Relaxed structures from a DFT study of Al on Zr's site next to Hf on Zr's site in ZrO2 (P21/c)

They can include metastable forms, forms that only their symmetry keeps from distorting, and reference structures, such as a clean host or a free molecule. Many lattices were held, and may come from another functional. Learned potentials proposed many of the starting structures, and made any amorphous part.

A supercell with the defect (1 Al, 1 Hf, 96 O and 46 Zr atoms, charge -1), relaxed in r2SCAN:
144
Lattice="-4.2917 -10.4497 -5.2508 4.2917 -10.4497 5.2508 -11.1685 5.2249 5.2802" pbc="T T T"
Zr -3.402 -10.28 -3.76
O -4.956 -9.106 -2.759
O -4.476 -6.558 -2.491
O -4.507 -11.767 -2.441
O -2.61 -14.778 -1.824
O -2.618 -9.559 -1.827
O -7.77 -9.536 -1.817
O -2.595 -4.308 -1.84
Zr -6.068 -10.669 -1.493
Zr -6.029 -5.421 -1.501
Zr -3.819 -13.284 -1.094
Zr -3.806 -8.067 -1.11
Zr -8.963 -8.048 -1.084
O -2.101 -17.398 -0.791
O -7.272 -12.157 -0.762
O -2.095 -12.173 -0.79
O -12.401 -6.942 -0.772
O -7.247 -6.924 -0.777
O -2.1 -6.937 -0.796
O -0.262 -19.846 -0.222
O -5.389 -14.402 -0.108
O -0.229 -14.424 -0.12
O -10.523 -9.18 -0.105
O -5.383 -9.17 -0.112
O -0.241 -9.183 -0.118
O -10.545 -3.961 -0.1
O -0.234 -3.982 -0.121
O -5.348 -3.922 -0.121
O -10.062 -6.498 0.14
O -4.91 -6.478 0.14
O -4.928 -11.723 0.158
O -3.041 -13.964 0.806
O -8.192 -8.737 0.817
O -3.048 -8.733 0.805
O -13.398 -3.521 0.815
O -8.192 -3.518 0.808
O -3.01 -3.476 0.766
Zr -1.345 -18.093 1.105
Zr -6.503 -12.853 1.13
Zr -1.326 -12.841 1.114
Zr -11.644 -7.629 1.124
Zr -6.481 -7.608 1.123
Zr -1.331 -7.615 1.108
Zr -11.673 -2.399 1.111
Zr -6.477 -2.39 1.109
Zr -1.295 -2.333 1.091
Zr -4.237 -15.462 1.532
Zr 0.898 -15.462 1.523
Zr -9.402 -10.237 1.542
Zr -4.253 -10.228 1.54
Hf 0.899 -10.22 1.526
Zr -9.405 -5.006 1.542
Zr -4.227 -4.969 1.514
Zr 0.909 -4.996 1.516
Zr -4.248 0.221 1.536
O -2.518 -16.584 1.841
O -2.535 -11.352 1.842
O -2.527 -6.107 1.826
O -7.689 -0.894 1.836
O -7.69 -11.35 1.855
O -12.803 -6.115 1.862
O -7.689 -6.126 1.855
O -2.543 -0.892 1.862
O -5.812 -14.34 2.521
O -0.644 -14.314 2.509
O -10.968 -9.119 2.531
O -5.82 -9.107 2.524
O -0.655 -9.113 2.5
O -10.976 -3.881 2.525
O -5.814 -3.881 2.513
O -0.647 -3.868 2.511
O -5.818 1.35 2.515
O -0.176 -11.76 2.744
O -5.348 -17.01 2.758
O -10.505 -11.812 2.771
O -5.354 -11.794 2.776
O -10.483 -6.571 2.779
O -5.347 -6.557 2.778
O -0.197 -6.574 2.751
O -10.51 -1.332 2.767
O -5.353 -1.338 2.759
O -8.629 -14.767 3.43
O -3.467 -14.774 3.433
O 1.71 -9.552 3.395
O -3.476 -9.545 3.433
O -8.63 -4.325 3.435
O -3.464 -4.301 3.414
O -8.64 0.915 3.432
O -8.636 -9.555 3.452
Zr -6.925 -15.903 3.746
Zr -1.763 -10.667 3.74
Zr -1.758 -5.444 3.734
Zr -6.943 -0.205 3.743
Zr -12.07 -10.684 3.754
Zr -6.938 -10.69 3.771
Zr -12.073 -5.446 3.757
Zr -6.925 -5.449 3.756
Zr -12.062 -0.219 3.761
Zr 0.595 -13.2 4.145
Zr 0.506 -8.09 4.132
Zr -9.906 -13.361 4.169
Zr -4.679 -13.285 4.167
Zr -9.828 -8.057 4.178
Zr -4.694 -8.063 4.174
Zr -9.838 -2.832 4.167
Zr -4.687 -2.833 4.17
Zr -9.881 2.452 4.186
O 2.324 -12.039 4.424
O -8.145 -12.186 4.475
O -2.965 -12.16 4.468
O -8.12 -6.935 4.494
O -2.976 -6.924 4.467
O -8.126 -1.713 4.468
O -1.098 -9.175 5.13
O -6.257 -3.964 5.148
O -6.255 -9.19 5.16
O -10.943 -11.77 5.406
O -5.791 -11.735 5.399
O -0.611 -11.708 5.374
O -10.924 -6.49 5.412
O -5.792 -6.514 5.443
O -0.625 -6.491 5.381
O -10.928 -1.282 5.401
O -5.788 -1.275 5.394
O -10.752 3.764 5.604
O -9.079 -8.718 6.091
O -3.9 -8.742 6.051
O 1.231 -8.732 6.051
O -9.083 -3.509 6.055
O -3.926 -3.526 6.068
O -9.012 1.657 6.059
Zr -7.388 -7.575 6.439
Zr -2.197 -7.61 6.362
Zr -7.365 -2.403 6.381
Zr -5.116 -10.217 6.799
Zr -5.157 -5.015 6.83
O -8.555 -11.344 7.102
O -8.563 -6.066 7.121
O -3.428 -6.146 7.115
O -8.56 -0.917 7.119
O -6.679 -9.071 7.785
O -6.753 -3.901 7.772
O -6.341 -6.463 8.144
Al -7.916 -5.357 8.805
